LAK on r²SCAN geometries run on amorphous indium gallium oxide with an atomic In:Ga ratio of 2:1, In atom (bonded to 7 O; to 6 O without the defect; 2.86 Å from the defect) at interstitial H (charge -1; as a hydroxyl; nearest metals Ga at 2.4 Å, In at 2.5 Å, In at 2.7 Å, In at 2.7 Å and In at 2.8 Å) (remark: such values missed their lab check, which had only other elements; a learned potential made the glass; metals trap two of the electrons, and in HSE06 such forms are almost never as stable as charge +1) finished: quadrupole coupling C_Q of ¹¹⁵In = 258 MHz
r²SCAN with semicore states run on amorphous oxide with a metal composition of In:Ga:Zn = 3:1:1, In atom (bonded to 6 O at 2.05 to 2.38 Å), defect-free, quenched sample 8 (remark: such values missed their lab check, which had only other elements; a learned potential made the glass) finished: quadrupole coupling C_Q of ¹¹⁵In = 196 MHz
LAK on r²SCAN geometries run on amorphous In-Ga oxide (In:Ga = 3:1), In atom (bonded to 5 O at 2.07 to 2.13 Å), defect-free, quenched sample 6 (remark: such values missed their lab check, which had only other elements; a learned potential made the glass) finished: quadrupole coupling C_Q of ¹¹⁵In = 234 MHz
LAK on r²SCAN geometries run on In₂O₃ in the amorphous state, In atom (bonded to 6 O; 2.78 Å from the defect) at interstitial H (charge -1; as a hydroxyl; nearest metals In at 2.6 Å, In at 2.7 Å, In at 2.8 Å, In at 3.5 Å and In at 3.6 Å) (remark: such values missed their lab check, which had only other elements; a learned potential made the glass; the structure isn't a minimum in HSE06; it may ionize in a larger cell; metals trap two of the electrons, and in HSE06 such forms are almost never as stable as charge +1; includes a lasting rearrangement of the glass) finished: quadrupole coupling C_Q of ¹¹⁵In = 249 MHz
DFT-r2SCAN run on amorphous indium zinc oxide with an atomic In:Zn ratio of 5:1, In atom (with a share of the trapped electrons; neighbours O at 2.06, 2.22, 2.23 and 2.37 Å; nearest metal In at 2.93 Å; 1.95 Å from the defect) at an O vacancy holding one H (charge -1; as H on metal; the missing O was bonded to 3 In; nearest metals In at 1.7 Å, In at 1.9 Å, In at 2.3 Å, Zn at 3.0 Å and In at 3.8 Å) (remark: such values missed their lab check, which had only other elements; a learned potential made the glass; it may ionize in a larger cell; metals trap two of the electrons, and in HSE06 such forms are almost never as stable as charge +1) finished: quadrupole coupling C_Q of ¹¹⁵In = -183 MHz, field-gradient asymmetry η = 0.89
LAK on r²SCAN geometries run on amorphous indium zinc oxide with an atomic In:Zn ratio of 2:1, In atom (bonded to 5 O; 3.97 Å from the defect) at two interstitial H from a split H2 (charge 0; as one H on metal and a hydroxyl; the metals nearest to either H are Zn at 1.8 Å, In at 2.0 Å, Zn at 2.5 Å, In at 2.6 Å and In at 2.6 Å) (remark: such values missed their lab check, which had only other elements; a learned potential made the glass) finished: quadrupole coupling C_Q of ¹¹⁵In = -95 MHz
LAK on r²SCAN geometries run on amorphous In-Ga-Zn oxide (In:Ga:Zn = 10:1:1), In atom (bonded to 5 O; to 6 O without the defect; 2.91 Å from the defect) at an O vacancy (charge 0; the missing O was bonded to 4 In; nearest metals In at 1.7 Å, In at 2.0 Å, In at 2.5 Å, In at 2.9 Å and Zn at 3.7 Å) (remark: such values missed their lab check, which had only other elements; a learned potential made the glass; the sign means little, as η is near 1) finished: quadrupole coupling C_Q of ¹¹⁵In = -172 MHz
r²SCAN with semicore states run on amorphous oxide with a metal composition of In:Ga:Zn = 3:2:1, In atom (bonded to 6 O at 2.09 to 2.43 Å), defect-free, quenched sample 5 (remark: such values missed their lab check, which had only other elements; a learned potential made the glass) finished: quadrupole coupling C_Q of ¹¹⁵In = 225 MHz
LAK on r²SCAN geometries run on amorphous indium zinc oxide with an atomic In:Zn ratio of 1:1, In atom (bonded to 6 O at 2.11 to 2.29 Å), defect-free, quenched sample 6 (remark: such values missed their lab check, which had only other elements; a learned potential made the glass) finished: quadrupole coupling C_Q of ¹¹⁵In = 94 MHz
r²SCAN with semicore states run on amorphous oxide with a metal composition of In:Ga:Zn = 5:1:6, In atom (bonded to 6 O at 2.15 to 2.25 Å), defect-free, quenched sample 7 (remark: such values missed their lab check, which had only other elements; a learned potential made the glass) finished: quadrupole coupling C_Q of ¹¹⁵In = -165 MHz
LAK on r²SCAN geometries run on amorphous oxide with a metal composition of In:Ga:Zn = 2:3:1, In atom (bonded to 5 O at 2.02 to 2.20 Å), defect-free, quenched sample 4 (remark: such values missed their lab check, which had only other elements; a learned potential made the glass; the sign means little, as η is near 1) finished: quadrupole coupling C_Q of ¹¹⁵In = -175 MHz
HSE06 on r²SCAN geometries run on amorphous InGaZnO4 (cooled at 270 K/ps), In atom (with a share of the trapped electrons; neighbours O at 2.11, 2.11 and 2.19 Å; nearest metal Ga at 2.62 Å; 1.33 Å from the defect) at an O vacancy with one H 2.7 Å away (charge -1; as H on metal; the missing O was bonded to 1 In, 1 Ga and 1 Zn; the metals nearest to the vacant site are In at 1.3 Å, Ga at 1.6 Å, Zn at 2.7 Å, In at 3.1 Å and Ga at 3.4 Å) (remark: such values missed their lab check, which had only other elements; a learned potential made the glass; metals trap two of the electrons, and in HSE06 such forms are almost never as stable as charge +1) finished: quadrupole coupling C_Q of ¹¹⁵In = -302 MHz, field-gradient asymmetry η = 0.61
LAK on r²SCAN geometries run on amorphous oxide with a metal composition of In:Ga:Zn = 4:1:1, In atom (bonded to 6 O at 2.08 to 2.27 Å), defect-free, quenched sample 6 (remark: such values missed their lab check, which had only other elements; a learned potential made the glass) finished: quadrupole coupling C_Q of ¹¹⁵In = -123 MHz
r²SCAN with semicore states run on amorphous indium gallium oxide with an atomic In:Ga ratio of 1:1, In atom (bonded to 6 O at 2.05 to 2.29 Å), defect-free, quenched sample 8 (remark: such values missed their lab check, which had only other elements; a learned potential made the glass) finished: quadrupole coupling C_Q of ¹¹⁵In = 267 MHz